First-principles data

1. AgAu₅In₄Sb₄ in No. 2, at p = 1.5 GPa: r2SCAN meta-GGA unit-cell edge length a 6.811 Å, lattice constant b 6.831 Å, unit-cell parameter c 8.179 Å, theoretical density 10.22 g/cc, average nearest-neighbor distance ⟨d_NN⟩ 2.734 Å, shortest bond length from In to its first coordination sphere 2.753 Å
2. MgZnCu₂N in No. 123: HSE06 hybrid DFT calculated VBM–CBM gap 0.00 eV
3. tetragonal CaWO₄: GGA-PBEsol calculated lowest direct band-gap energy E_dir 3.995 eV
4. Sc₃RhGaAl₂SnGe in No. 46: r2SCAN meta-GGA unit-cell edge length a 8.244 Å, lattice constant b 11.75 Å, unit-cell parameter c 6.804 Å, theoretical density 5.570 g/cc, average nearest-neighbor distance ⟨d_NN⟩ 2.660 Å
5. Fe₂PtCoNi₄ in No. 123: GGA-PBEsol E_f -0.09 eV atom⁻¹
6. TaWIr6 in P-6m2, +2% biaxial strain in the (0001) plane: HSE06 hybrid DFT near-Fermi-level density of states (DOS, window half-width ≈ 0.2 eV) 0.299 states/eV per atom
7. Nb5Pb in Cmmm, +0.5% biaxial strain in the (010) plane: r2SCAN meta-GGA unit-cell edge length a 4.701 Å, lattice constant b 13.77 Å, unit-cell parameter c 3.515 Å, theoretical density 9.801 g/cc, average nearest-neighbor distance ⟨d_NN⟩ 2.844 Å, shortest bond length from Pb to its first coordination sphere 2.935 Å
8. CuGeSiP₃ in No. 8, -1.5% equibiaxial strain in (100): GGA-PBEsol calculated VBM–CBM gap 0.00 eV
9. Pd₂Co₃Ni₂ in No. 160, -3% equibiaxial strain in (11-20): PBEsol+DMFT largest persistent d-electron local moment in the paramagnet 1.347 μ_B, max. instantaneous d moment 1.795 μ_B, effective mass enhancement 3.077
10. C₄H₄N₈O₂ in No. 14: HSE06+D3(BJ) calculated VBM–CBM gap 3.49 eV
11. Zr4HfC4 in I4/m: r2SCAN+SOC (remark: doubtful: it includes the strain energy of another functional's geometry) E_f -0.99 eV atom⁻¹
12. Y₃Pt₃Sn in No. 63: MACE-MPA-0 (machine-learned potential) lowest q = 0 optical phonon frequency ν_opt (minus sign if imaginary) 36.00 cm^-1
13. TiSTe in P2/m: DFT-LDA near-Fermi-level density of states (DOS, window half-width ≈ 0.2 eV) 0.362 states/eV per atom
14. Cd5Mg3Se6Te2 in R3m: HSE06 hybrid DFT calculated VBM–CBM gap 1.05 eV
15. Hg₃Be₅S₇Se in No. 156, +0.8% equibiaxial strain in (10-10): r2SCAN meta-GGA volume 18.8 Å³/atom
16. SrRuCoO₆ in No. 162: DFT-LDA (remark: doubtful: it includes the strain energy of another functional's geometry) E_f -1.76 eV atom⁻¹
17. Ca₂Y₂O₄IBr in No. 99: HSE06 hybrid DFT E_f -3.02 eV atom⁻¹
18. BaAuZn₂Pb in No. 107, at the lattice parameters of BaAuZn₂Ge: r2SCAN+rVV10 near-Fermi-level density of states (DOS, window half-width ≈ 0.2 eV) 0.348 states/eV per atom
19. Rh₂ZnNiBi₈ in No. 139: r2SCAN meta-GGA near-Fermi-level density of states (DOS, window half-width ≈ 0.4 eV) 0.365 states/eV per atom
20. Nb₃Ag in No. 129: HSE06 hybrid DFT E_f 0.08 eV atom⁻¹
21. C10H10I2CdN6O2 in P-1: r2SCAN+D3(BJ) direction-averaged hole mass m_h (harmonic mean) 0.873 m₀
22. RbScGaF7 in Immm: GGA-PBEsol calculated VBM–CBM gap 5.30 eV
23. Sc₃Te₄ in No. 220: GGA-PBEsol volume 24.7 Å³/atom
24. MgTiO3 in R32, R32 order with 12% unlike pairs: rigid-ion Morse (force field) frequency of the highest optical mode at Γ in the computed cell 808.8 cm^-1, E_rel (reference: R-3 ordering, 25% unlike pairs) 169.5 meV atom⁻¹
25. Mg3RuPd2Ge3 in P-62m: HSE06 hybrid DFT (remark: doubtful: it includes the strain energy of another functional's geometry) E_f -0.55 eV atom⁻¹
26. C₇H₁₁NO₅ in No. 2, uniaxial [010] strain of +1%: r2SCAN meta-GGA calculated lowest direct band-gap energy E_dir 3.028 eV
27. Ga₂AlAs₃ in No. 22: GGA-PBEsol near-Fermi-level density of states (DOS, window half-width ≈ 0.2 eV) 0.348 states/eV per atom
28. Ti₂VSi₂ in No. 127: revTPSS calculated VBM–CBM gap 0.00 eV
29. Cs3Rb2CuBiSb in R3m, at 4 GPa: r2SCAN meta-GGA average electron effective mass 0.45 m₀
30. CdGa2SiO6 in P-6m2: rev-vdW-DF2 near-Fermi-level density of states (DOS, window half-width ≈ 0.2 eV) 0.069 states/eV per atom
31. Ru₁₃Ir₃ in No. 123: PBEsol+DMFT largest persistent d-electron local moment in the paramagnet 0.576 μ_B, max. instantaneous d moment 1.669 μ_B, effective mass enhancement 1.742
32. TaV₃Cu₂ in No. 1: GGA-PBEsol volume 13.3 Å³/atom